Computed values

## HgSn2Bi2 (C2/m, monoclinic)
r2SCAN+rVV10 results
11 component of the elastic stiffness tensor in Voigt notation: 63.6 GPa
12 component of the elastic stiffness tensor in Voigt notation: 57.4 GPa
13 component of the elastic stiffness tensor in Voigt notation: 29.3 GPa
22 component of the elastic stiffness tensor in Voigt notation: 94.2 GPa
23 component of the elastic stiffness tensor in Voigt notation: 34.0 GPa
33 component of the elastic stiffness tensor in Voigt notation: 68.4 GPa

## Ta2Rh2InSb (I-42d, tetragonal)
r2SCAN results
in-plane (ab) electron effective mass: 0.32 mₑ
effective mass of electrons along the crystallographic c axis: 0.71 mₑ

## TaCu5Au4 (P4/mmm, tetragonal)
r2SCAN results
imaginary dielectric function ε2 (interband only) at 3 eV: 11
imaginary dielectric function ε2 (interband only) at 5 eV: 6.8

## Li3Zn2 (R-3m, rhombohedral)
r2SCAN results
ρλ along the worst axis: 17.1 ×10⁻¹⁶ Ω m²

## Cs3LaY2S6 (C2/m, monoclinic)
r2SCAN+rVV10 results
44 component of the elastic stiffness tensor in Voigt notation: 25.7 GPa
55 component of the elastic stiffness tensor in Voigt notation: 25.7 GPa
66 component of the elastic stiffness tensor in Voigt notation: 29.0 GPa
15 component of the elastic stiffness tensor in Voigt notation: -9.9 GPa
25 component of the elastic stiffness tensor in Voigt notation: 9.9 GPa
35 component of the elastic stiffness tensor in Voigt notation: 0.0 GPa

## Y2ZrCo (Pnma, orthorhombic)
r2SCAN results
average volume per atom: 24.0 Å3/atom

## C6H11N15O6 (P-1, triclinic)
r2SCAN+rVV10 results
enthalpy of formation: -0.05 eV/atom

## CsKAuP (P2_1/m, monoclinic)
r2SCAN+rVV10 results
average volume per atom: 30.7 Å3/atom